Calculated properties

AlMe2Cl adsorbed on bare β-Si3N4(0001) (molecular adsorbate, areal density 0.67 nm⁻²) was studied in RPA@PBEsol//r2SCAN+rVV10 (remark: not checked against measurements; counts from the monomer, though the vapour can be largely dimers; the surface is metastable, as it has a lower form; at best metastable, as a reacted form is lower in r2SCAN+rVV10), where its binding energy to the surface (negative if bound) equals -3.87 eV.

The reaction Cl* + H* → HCl(g) (recombinative desorption) at facing atoms of two dimer rows (Si-Cl and Ge-H) on Si(001) 2×1 surface without co-adsorbates (surface cell area 2.36 nm²) was studied in transition-state theory on rev-vdW-DF2//r2SCAN+rVV10 (remark: r2SCAN+rVV10 missed its lab check on barriers; a state with two lone dangling bonds may have a lower, spin-polarized form; the products lie above the transition state), where its log10 k (k in s⁻¹) at 400 °C equals 2.8, its log10 k (k in s⁻¹) at 600 °C equals 5.2, its log10 k (k in s⁻¹) at 800 °C equals 6.8 and its log10 k (k in s⁻¹) at 1000 °C equals 7.8.

Within HSE06//r2SCAN+rVV10, initially bare rutile TiO2(110), after adsorbing 7.8 HBr per nm² (1.15 nm² cell) (remark: sensitive to the slab's thickness) is found to have a shift of the vacuum level from the unmodified surface, relative to the potential deep in the slab of 1.25 eV.

The ligand transfer F* + Ga(NMe2)3 → NMe2* + GaF(NMe2)2, which hands NMe2 to a top Hf atom (originally bonded to 5 F and 1 O) on F-covered amorphous HfO₂ (6.7 F atoms/nm²) (surface unit cell of 1.19 nm²) was studied in RPBE//r2SCAN+rVV10 (remark: not checked against measurements; one patch of a glass that a learned potential made; the surface is metastable, as it has a lower form), where its adsorption energy before reaction (negative if bound) equals -0.30 eV, its ΔE_rxn (separated reactants → adsorbed products, before desorption) equals 0.48 eV and its reaction energy ΔE = E(separated products) − E(separated reactants), lowest-energy surface structure found equals 0.44 eV.

Within DFT-r2SCAN, an ordered alloy with Fe on 1 of 8 Al sites in AlN in P63mc (wurtzite structure, neutral Al7FeN8 cell of symmetry P3m1, in tension along [0001], other stresses relaxed) is found to have a transverse strain along [21̄1̄0] at 1% tensile strain of -0.2 %, a transverse strain along [21̄1̄0] at 2.5% tensile strain of -0.5 %, a transverse strain along [21̄1̄0] at 5% tensile strain of -0.9 %, a transverse strain along [21̄1̄0] at 7.5% tensile strain of -1.2 %, a transverse strain along [21̄1̄0] at 10% tensile strain of -1.4 % and a transverse strain along [21̄1̄0] at 12.5% tensile strain of -1.6 %.

the gas-phase reaction In(NEt2)3 → InH(NEt2)2 + EtN=CHMe was studied in ωB97M-V//PBE0-D3(BJ) (remark: not checked against measurements), where its ΔrH(298 K) equals 74.7 kJ mol⁻¹, its ΔG_rxn at 298 K and 1 bar equals 15 kJ mol⁻¹, its ΔG_rxn at 500 K and 1 bar equals -29 kJ mol⁻¹ and its ΔG_rxn at 700 K and 1 bar equals -73 kJ mol⁻¹.

Within rev-vdW-DF2, Ag in place of one Ti atom 1.3 Å below the Al-terminated Al3Ti(110) surface (Ag relaxes off the site) is found to have a height of the silver atom over the uppermost atoms of the pristine surface of -0.08 angstrom, a distance of Ag from the ideal lattice position of 1.17 angstrom, a closest silver–aluminum contact distance of 2.69 angstrom, a q_Bader(Ag) of -1.07 e and a maximum atomic displacement d_max in the host of 0.21 angstrom.

Within r2SCAN+rVV10 on rev-vdW-DF2 geometries, an ordered monolayer of the alcohol C8H18O (R-OH → RO* + ½ H2, R = octyl) on adsorbate-free Ru(0001) surface (surface density 5.29 molecules per nm², 1 in each cell) (remark: not checked against measurements) is found to have an energy change per molecule on reaction of the gas with the uncoated surface (negative if energy is released) of -1.38 eV and a surface work function prior to functionalisation of 5.17 eV.

the gas-phase reaction [MnCl2]2 → 2 MnCl2 was studied in ωB97M(2)//PBE0-D3(BJ) (remark: not checked against measurements; a ground state's spin is unsure), where its ΔH_diss at 298 K equals 147.7 kJ mol⁻¹.

an overlayer of NH₃ on the N-terminated (101̄1) surface of ε-TaN (1.12 nm² surface supercell) was studied in rev-vdW-DF2 (remark: not checked against measurements; the program warned about an electronic state), where its adsorption energy per adsorbate averaged over the adlayer, 7.1 per square nanometre, negative if bound equals -0.84 eV.

The band of the wag of SiH2 bonded to Ge and Si (mixed with the twist of SiH2 bonded to Ge and Si; one mode per cell) at the reacting site after the step Si2H6(g) → Si2H5* + H* (at neighbouring atoms of two dimers in one row (bare Ge and bare Ge)) on clean Ge(001)-(2×1) surface (2.6 nm² supercell) was studied in rev-vdW-DF2 (remark: not checked against measurements; the product may have lower forms), where its IR band intensity per simulation cell (electric field along the surface normal) equals 15 km/mol.

RhCl(PF₃) on the Al/Rh-terminated (110) surface of RhAl was studied in optB88-vdW//rev-vdW-DF2 (remark: the same calculation in rev-vdW-DF2 missed its lab check; some starts fell apart, so it may be short-lived), where its energy of formation from Rh(s), HCl(g), HF(g), PH₃(g) and H₂(g) equals -3.84 eV.

Within PBEsol on r2SCAN+rVV10 geometries, a shorted capacitor of polar (Pca21) Hf0.5Zr0.5O2 (001) between W(110) electrodes (8 cation planes thick, ordered alloy, bcc W strained to fit the film, abrupt single-domain model, polarization counted from cubic fluorite, with 1/2 O added for each outermost cation at its top interface, at the bottom electrode) (remark: the same calculation in r2SCAN+rVV10 missed its lab check; includes any change in the interface's bonding) is found to have an n-type Schottky barrier for P away from the electrode relative to P toward it of -0.32 eV.

an isolated neutral V–In atom pair (lowest electronic state found, classical scattering, repulsive part of the potential, vs. center-of-mass energy) was studied in scalar-relativistic ωB97M-V (remark: not checked against measurements), where its σm at 100 eV equals 4.48 Å², its σm at 300 eV equals 2.68 Å², its σm at 1000 eV equals 1.42 Å² and its σm at 3000 eV equals 0.738 Å².

Al diffusion via vacancies in tetragonal Nb₄N₃ in I4/mmm (replacing niobium, with a niobium-site vacancy as its partner) was studied in DFT-r2SCAN, where its Bader charge of Al in the lowest-energy configuration equals 2.12 e, its Al magnetic moment in the lowest-energy configuration equals 0.0 Bohr magnetons, its relaxation volume in the lowest-energy state equals -6.7 Å^3 and its minimum Al-N distance in the ground state equals 2.06 angstrom.

Within rev-vdW-DF2, the WBr₅* + Al* → WBr₄* + AlBr* step on the (110) surface of W (remark: this method missed its lab check; the saddle has no imaginary mode on a rigid slab; close to its periodic image, so may depend on the cell's size; a lower minimum lies just before the saddle; further bonds break past the saddle; the top lies below the separated reactants or products) is found to have an activation energy Ea (reference: reactants adsorbed separately) of -0.18 eV.